Simulation summary

| crystal | space group | system | theory | calculated E_gap [eV] |
|---|---|---|---|---|
| Zr2AgSi | No. 123 | at the lattice parameters of Zr2AgAl | HSE06 | 0.0 |
| CaLaIrNi | No. 38 | - | HSE06 | 0.0 |